Computed values

Decohesion at a (10-10) layer of fluorine atoms substituting for nitrogen in hexagonal NTa (P-6m2, no. 187) (WC-type structure, 2.95 F per nm² or 1 per 4 primitive surface cells, neutral cell, cleaved between planes 1.70 Å apart, N-terminated on one side and Ta-terminated on the other) was studied in r2SCAN+rVV10 on r2SCAN geometries (remark: not checked against measurements; r2SCAN probably overstates the clean faces' magnetism; the clean faces are a reconstruction, which may need heat to form), where its change in relaxed ideal work of fracture per F atom (energy at the new surface minus that in the bulk, negative if embrittling) equals -4.89 eV, its relative change in relaxed work of separation with respect to the pure crystal equals -46.9 % and its relaxed work of separation W_sep (both surfaces combined) equals 2.62 J/m^2.
Within LAK on r2SCAN geometries, a Zn atom (bonded to 4 O; 3.56 Å from the defect) at interstitial H (charge -1; as H on metal; nearest metals Ga at 1.7 Å, Zn at 1.7 Å, Zn at 2.7 Å, Ga at 3.3 Å and Ga at 3.3 Å) in amorphous InGaZnO4 (remark: such values missed their lab check; a learned potential made the glass; usually not the lowest form at this charge; includes a lasting rearrangement of the glass) is found to have a C_Q(⁶⁷Zn) of -24.0 MHz.